According to r²SCAN+rVV10 with HSE06 band edges, hexagonal Hf(10-10) on top of monoclinic MgWO4(010) (remark: this method failed a lab check: a barrier's change between two metals on one substrate) has an electron barrier of 0.32 eV and a hole barrier of 4.49 eV.
At the r²SCAN+rVV10 with HSE06 band edges level, fcc Co(100) on top of tetragonal ZnP2(001) (remark: this method failed a lab check: a barrier's change between two metals on one substrate) shows an electron barrier of 0.84 eV and a hole barrier of 1.28 eV.
According to r²SCAN+rVV10 with HSE06 band edges, cubic Laves phase NdMg2(111) on top of orthorhombic GdAlO3(110) (remark: this method failed a lab check: a barrier's change between two metals on one substrate; 4f levels left out) has an electron barrier of 2.45 eV and a hole barrier of 4.39 eV.
According to r²SCAN+rVV10 with HSE06 band edges, cubic ScAl3(100) on top of tetragonal Cu2ZnSiTe4(001) (remark: this method failed a lab check: a barrier's change between two metals on one substrate) has an electron barrier of 0.16 eV and a hole barrier of 0.72 eV.
At the r²SCAN+rVV10 with HSE06 band edges level, body-centered cubic Nb(110) on top of orthorhombic Si2N2O(110) (remark: this method failed a lab check: a barrier's change between two metals on one substrate) shows an electron barrier of 3.27 eV and a hole barrier of 3.38 eV.
At the r²SCAN+rVV10 with HSE06 band edges level, SiO2(0001) (quartz type) covered by Hf(0001) shows an electron barrier of 2.18 eV.
At the r²SCAN with HSE06 band edges level, TaB2 in contact with Ge(001) (remark: this method failed its lab check) shows an electron barrier of 0.60 eV and a hole barrier of 0.05 eV.
According to r²SCAN with HSE06 band edges, Ca2In on InP(001) (remark: this method failed its lab check) has an electron barrier of -0.03 eV and a hole barrier of 1.37 eV.
At the r²SCAN with HSE06 band edges level, ZrNi2Ga in contact with 6H-SiC(000-1) (remark: this method failed its lab check) shows an electron barrier of 0.86 eV and a hole barrier of 2.05 eV.
At the r²SCAN with HSE06 band edges level, V in contact with c-BN(110) (remark: this method failed its lab check) shows an electron barrier of 2.99 eV and a hole barrier of 2.79 eV.
According to r²SCAN with HSE06 band edges, ZrMo2 in contact with GaP(001) (remark: this method failed its lab check) has an electron barrier of 0.93 eV and a hole barrier of 1.30 eV.
According to r²SCAN with HSE06 band edges, Lu3Si5 in contact with GaN(10-10) (remark: this method failed its lab check) has an electron barrier of 1.44 eV and a hole barrier of 1.71 eV.
According to r²SCAN with HSE06 band edges, ScPt in contact with AlN(10-10) (remark: this method failed its lab check) has an electron barrier of 2.28 eV and a hole barrier of 3.33 eV.
At the r²SCAN+rVV10 with HSE06 band edges level, P42/mnm TaO2(100) on Fm-3m MgO(100) (remark: this method failed a lab check: a barrier's change between two metals on one substrate) shows an electron barrier of 2.90 eV and a hole barrier of 3.79 eV.
At the r²SCAN with hybrid band edges level, amorphous Ti0.6Sc0.4O1.8 on 4H-SiC (remark: a learned potential made the glass; this method failed a lab check: barrier for electrons) shows an electron barrier of -0.23 eV.
At the r²SCAN+rVV10 with HSE06 band edges level, monoclinic Cu6Sn5(001) on top of cubic InSb(110) (remark: this method failed a lab check: a barrier's change between two metals on one substrate) shows an electron barrier of -0.05 eV and a hole barrier of 0.14 eV.
At the r²SCAN with hybrid band edges level, the Al0.8Si0.2O1.6/SiGe3 heterojunction (remark: a learned potential made the glass; this method failed its lab check) shows an electron barrier of 2.854 eV and a hole barrier of 3.862 eV.
According to r²SCAN+rVV10 with HSE06 band edges, C2/c Cu6Sn5(100) on Cmcm SnSe(111) (remark: this method failed a lab check: a barrier's change between two metals on one substrate) has an electron barrier of 0.14 eV and a hole barrier of 0.35 eV.
According to DFT (r2SCAN), Pt in place of Ti at the interface of TiSi(101) on Si(001) (1.69×10¹⁴ per cm²) (remark: another sort of site lies lower; a lone dopant may differ; an idealized interface; this method failed its lab check) has an electron barrier of 0.44 eV and a hole barrier of 0.34 eV.
At the r²SCAN with hybrid band edges level, amorphous Hf0.6Ta0.4O1.34N0.57 on Si (remark: a learned potential made the glass; this method failed its lab check) shows an electron barrier of 0.429 eV and a hole barrier of 2.562 eV.
According to r²SCAN+rVV10 with HSE06 band edges, Al2O3(11−20) (corundum type) covered by Os(0001) has an electron barrier of 3.77 eV.
According to r²SCAN with HSE06 band edges, AuAl2 in contact with GaP(001) (remark: this method failed a lab check: a barrier's change between two contacts on one III–V crystal; this method failed a lab check: a barrier's change between two nitrides or other such compounds on Si or Ge) has an electron barrier of 1.20 eV and a hole barrier of 1.04 eV.
According to r²SCAN+rVV10 with HSE06 band edges, Pm-3m NiAl(110) on P-3m1 CaMg2Sb2(0001) (remark: this method failed a lab check: a barrier's change between two metals on one substrate) has an electron barrier of 0.66 eV and a hole barrier of 0.52 eV.
At the r²SCAN+rVV10 with HSE06 band edges level, monolayer ZrS2 on Ir(111) (remark: the sheet didn't stay whole; this method failed a lab check: a barrier's change between two contacts, against spectra) shows an electron barrier of 0.756 eV and a hole barrier of 1.23 eV.
Experiment gives Al on SiC a Schottky barrier for electrons of 1.3 eV (300 K, n-type, highest reported value). Experiment gives Al on SiC (6H) a Schottky barrier for holes of 1.23 eV (300 K, p-type, ideality factor 2.18, I-V). According to r²SCAN with HSE06 band edges, Al in contact with 4H-SiC(000-1) (remark: this method failed its lab check) has an electron barrier of 2.11 eV and a hole barrier of 1.03 eV.
At the r²SCAN with HSE06 band edges level, ScPd3 in contact with ZnSe(001) (remark: this method failed its lab check) shows an electron barrier of 0.69 eV and a hole barrier of 1.60 eV.
At the r²SCAN with HSE06 band edges level, Zr3Si2 in contact with Si(001), with segregated Be (remark: this method failed its lab check) shows an electron barrier of 0.35 eV and a hole barrier of 0.76 eV.
According to r²SCAN with HSE06 band edges, Ca2In on AlGaN2(10-10) (remark: this method failed its lab check) has an electron barrier of 2.37 eV and a hole barrier of 1.81 eV.
According to r²SCAN+rVV10 with HSE06 band edges, L12-ordered CuAu3(111) on top of hexagonal WS2(0001) (remark: this method failed a lab check: a barrier's change between two metals on one substrate) has an electron barrier of 0.69 eV and a hole barrier of 0.81 eV.
At the r²SCAN+rVV10 with HSE06 band edges level, B-type pentoxide-type Ta2O5(111) covered by Sb(0001) shows an electron barrier of 1.47 eV.
At the r²SCAN with hybrid band edges level, the Hf0.9Si0.1O2/Si3Ge heterojunction (remark: a learned potential made the glass; this method failed its lab check) shows an electron barrier of 2.022 eV and a hole barrier of 3.543 eV.
At the r²SCAN with HSE06 band edges level, BeCu in contact with diamond(001) (remark: this method failed its lab check) shows an electron barrier of 4.10 eV and a hole barrier of 1.20 eV.